DFT results

- WVS2Se2 [Pm], neutral S interstitial, 24-atom cell: r²SCAN density of states within about 0.4 eV of the Fermi energy 0.243 states/eV per atom, spin polarization around the Fermi energy -27.93 %, total magnetization of the cell 3.605 μ_B, maximum site-projected spin moment 0.953 μ_B